Calculated properties

H14SiC4N2F6 (P-1) by r2SCAN+rVV10 → N-site V_zz 1.86 ×10²¹ V/m², asymmetry parameter η of the N EFG tensor 0.20, N NQCC (absolute value) 0.919 MHz, highest ν_NQR(N) 0.736 MHz, Si-site V_zz -0.88 ×10²¹ V/m², asymmetry parameter η of the Si EFG tensor 0.38
Ag2In2S6Si (Cc) by r2SCAN → Si-site V_zz 0.49 ×10²¹ V/m², asymmetry parameter η of the Si EFG tensor 0.84
GaPtTa (P63/mmc) by r2SCAN → Ta-site V_zz -34.0 ×10²¹ V/m², asymmetry parameter η of the Ta EFG tensor 0.00, Ta NQCC (absolute value) 2608 MHz, highest ν_NQR(Ta) 559 MHz, Ga-site V_zz 8.32 ×10²¹ V/m², asymmetry parameter η of the Ga EFG tensor 0.00
Mg2MoRu (P4mm) by r2SCAN → Mo-site V_zz 6.70 ×10²¹ V/m², asymmetry parameter η of the Mo EFG tensor 0.00, Mo NQCC (absolute value) 3.57 MHz, highest ν_NQR(Mo) 1.07 MHz, Ru-site V_zz -3.71 ×10²¹ V/m², asymmetry parameter η of the Ru EFG tensor 0.00
CoSn2Y (Immm) by r2SCAN → Co-site V_zz -2.75 ×10²¹ V/m², asymmetry parameter η of the Co EFG tensor 0.71, Co NQCC (absolute value) 27.9 MHz, highest ν_NQR(Co) 5.66 MHz
La2MgNiO6 (R-3) by r2SCAN+U → La-site V_zz 5.05 ×10²¹ V/m², asymmetry parameter η of the La EFG tensor 0.00, La NQCC (absolute value) 25.1 MHz, highest ν_NQR(La) 5.39 MHz, Mg-site V_zz 0.22 ×10²¹ V/m², asymmetry parameter η of the Mg EFG tensor 0.00
CoIn5Yb (P4/mmm) by r2SCAN → Co-site V_zz 0.58 ×10²¹ V/m², asymmetry parameter η of the Co EFG tensor 0.00, Co NQCC (absolute value) 5.86 MHz, highest ν_NQR(Co) 1.26 MHz
AsLa2Pd2Si (P-6m2) by r2SCAN → As-site V_zz -9.23 ×10²¹ V/m², asymmetry parameter η of the As EFG tensor 0.00, As NQCC (absolute value) 69.4 MHz, highest ν_NQR(As) 34.7 MHz
ScPtIn (Pnma) by r2SCAN → Sc-site V_zz 1.68 ×10²¹ V/m², asymmetry parameter η of the Sc EFG tensor 0.26, Sc NQCC (absolute value) 8.93 MHz, highest ν_NQR(Sc) 1.90 MHz, In-site V_zz 12.4 ×10²¹ V/m², asymmetry parameter η of the In EFG tensor 0.47
As2Pb2S6Sn (P-3) by r2SCAN+rVV10 → Pb-site V_zz -0.93 ×10²¹ V/m², asymmetry parameter η of the Pb EFG tensor 0.00, Sn-site V_zz -0.75 ×10²¹ V/m², asymmetry parameter η of the Sn EFG tensor 0.00, As-site V_zz -18.6 ×10²¹ V/m², asymmetry parameter η of the As EFG tensor 0.00
AgAu3 (I4/mmm) by r2SCAN → Ag-site V_zz -0.36 ×10²¹ V/m², asymmetry parameter η of the Ag EFG tensor 0.00
A-site-ordered spinel Cr4FeLiO8 by r2SCAN+U → Li-site V_zz 0.00 ×10²¹ V/m², Fe-site V_zz -0.34 ×10²¹ V/m², asymmetry parameter η of the Fe EFG tensor 0.00, Cr-site V_zz -1.13 ×10²¹ V/m², asymmetry parameter η of the Cr EFG tensor 0.60, Cr NQCC (absolute value) 4.10 MHz
CuPd2 (P63/mmc) by r2SCAN → Cu-site V_zz 0.70 ×10²¹ V/m², asymmetry parameter η of the Cu EFG tensor 0.00, Cu NQCC (absolute value) 3.73 MHz, highest ν_NQR(Cu) 1.86 MHz
Mg14HfCu (Amm2) by r2SCAN → Hf-site V_zz 6.32 ×10²¹ V/m², asymmetry parameter η of the Hf EFG tensor 0.41, Hf NQCC (absolute value) 515 MHz, highest ν_NQR(Hf) 108 MHz, Cu-site V_zz -3.90 ×10²¹ V/m², asymmetry parameter η of the Cu EFG tensor 0.16
Ta3FeRu2 (Cmmm) by r2SCAN → Fe-site V_zz 1.34 ×10²¹ V/m², asymmetry parameter η of the Fe EFG tensor 0.05
Ga2MgRh3 (P4/mmm) by r2SCAN → Mg-site V_zz 0.44 ×10²¹ V/m², asymmetry parameter η of the Mg EFG tensor 0.00, Mg NQCC (absolute value) 2.11 MHz, highest ν_NQR(Mg) 0.633 MHz, Ga-site V_zz -0.77 ×10²¹ V/m², asymmetry parameter η of the Ga EFG tensor 0.00
PSe2SnY4 (P2/m) by r2SCAN+rVV10 → Sn-site V_zz 1.17 ×10²¹ V/m², asymmetry parameter η of the Sn EFG tensor 0.77, P-site V_zz 0.92 ×10²¹ V/m², asymmetry parameter η of the P EFG tensor 0.62
La6Mg5Sc (Cmmm) by r2SCAN → Sc-site V_zz 0.37 ×10²¹ V/m², asymmetry parameter η of the Sc EFG tensor 0.24, Sc NQCC (absolute value) 1.96 MHz, highest ν_NQR(Sc) 0.417 MHz
Al11CaPt (C2/m) by r2SCAN → Ca-site V_zz -0.83 ×10²¹ V/m², asymmetry parameter η of the Ca EFG tensor 0.87, Ca NQCC (absolute value) 0.820 MHz, highest ν_NQR(Ca) 0.162 MHz
B2CrInO6 (R-3) by r2SCAN+U → In-site V_zz -3.89 ×10²¹ V/m², asymmetry parameter η of the In EFG tensor 0.00, In NQCC (absolute value) 72.6 MHz, highest ν_NQR(In) 12.1 MHz, Cr-site V_zz -0.91 ×10²¹ V/m², asymmetry parameter η of the Cr EFG tensor 0.00
Y2Co4AlGe3 (P-4m2) by r2SCAN → Y-site V_zz 3.13 ×10²¹ V/m², asymmetry parameter η of the Y EFG tensor 0.73, Al-site V_zz -2.00 ×10²¹ V/m², asymmetry parameter η of the Al EFG tensor 0.02, Al NQCC (absolute value) 7.08 MHz, highest ν_NQR(Al) 2.12 MHz
AmNbO6Ra2 (Fm-3m) by r2SCAN → Ra-site V_zz -0.68 ×10²¹ V/m², asymmetry parameter η of the Ra EFG tensor 0.00, Nb-site V_zz 3.48 ×10²¹ V/m², asymmetry parameter η of the Nb EFG tensor 0.00, Nb NQCC (absolute value) 26.9 MHz, highest ν_NQR(Nb) 4.49 MHz
Y4RuPt (C2/c) by r2SCAN → Ru-site V_zz -13.8 ×10²¹ V/m², asymmetry parameter η of the Ru EFG tensor 0.39, Ru NQCC (absolute value) 153 MHz, highest ν_NQR(Ru) 44.7 MHz
BGeLiO4 (I-4) by r2SCAN → Li-site V_zz 0.143 ×10²¹ V/m², asymmetry parameter η of the Li EFG tensor 0.00, Li NQCC (absolute value) 0.139 MHz, highest ν_NQR(Li) 0.069 MHz, Ge-site V_zz 2.94 ×10²¹ V/m², asymmetry parameter η of the Ge EFG tensor 0.00